{"formula": "boron nitride", "sg": "P63/mmc", "xc": "at 0 K, the Pockels tensor", "largest component of the clamped Pockels tensor [pm/V]": 0.00, "n³r^S/ε in the optimum orientation (ε ∥ applied field) [pm/V]": 0.00, "maximum clamped electro-optic figure of merit n³r [pm/V]": 0.00}